Calculated properties

We ran HSE06 on Cu2TaNbO6 (space group R3) and found that its calculated smallest valence-to-conduction band gap at the same k-point is 1.748 eV.
When Hf4Ti2SiGeO16 (space group P-4m2) is calculated with r2SCAN (remark: doubtful: it includes the strain energy of another functional's geometry), the ΔEf is -3.3 eV atom⁻¹.
We ran LDA on TiGeSi2O8 (space group Immm) ((100)-plane biaxial strain: +2%, cell clamped out of plane) and found that its harmonic average of the effective mass of holes over crystal directions is 1.614 mₑ.
When TiMoRh3Co3 (space group P4mm) (-0.8% (001) biaxial strain) is calculated with PBEsol, the cell length a is 3.657 Å, the unit-cell parameter c is 7.387 Å, the density is 10.58 g cm⁻³, the average nearest-neighbour interatomic distance is 2.529 Å, the d_min(Mo–first shell) is 2.468 Å and the longest Mo–neighbour distance in the first coordination sphere is 2.627 Å.
We ran HSE06 on YBO3 (space group Pnma) (at a pressure of 3 GPa) and found that its calculated smallest valence-to-conduction band gap at the same k-point is 6.655 eV.
We ran PBE on Li8CeO6 (space group R-3) and found that its calculated smallest valence-to-conduction band gap at the same k-point is 2.481 eV.
When Hf3Zr3N4O6 (space group Cm) (+1% uniaxial strain along [010]) is calculated with PBE, the calculated bandgap energy is 2.8 eV.
We ran r2SCAN on SrIn2Si2 (space group I4/mmm) (using the SrAg2Si2 cell parameters) and found that its average nearest-neighbour interatomic distance is 2.628 Å and its average distance from the In site to its 4 nearest neighbors is 2.651 Å.